According to r²SCAN, 4H-SiC (P63mc) with Pb on 1.56% of the Si sites (7.6×10²⁰ cm⁻³) (periodic array of neutral dopants, site beside 4 C (hexagonal), at the undoped r2SCAN lattice, a competing form, moved to the site beside 4 C (quasi-cubic), site symmetry 3m) (remark: not checked against measurements) has an energy relative to the preferred form with site symmetry 3m of 0.09 eV, a mean nearest-neighbor distance of Pb of 2.146 Å, a shortest nearest-neighbor distance of Pb of 2.145 Å, a longest nearest-neighbor distance of Pb of 2.147 Å and a displacement of Pb from the lattice site of 0.03 Å.